Simulation summary

At the r2SCAN level, AsCCr2 [P6_3/mmc, hexagonal] shows a states at the Fermi level per eV per atom of its element (Cr 3d) of 0.54, a states at the Fermi level per eV per atom of its element (C 2p) of 0.13, a states at the Fermi level per eV per atom of its element (As 4s) of 0.026 and a states at the Fermi level per eV per atom of its element (As 4p) of 0.38.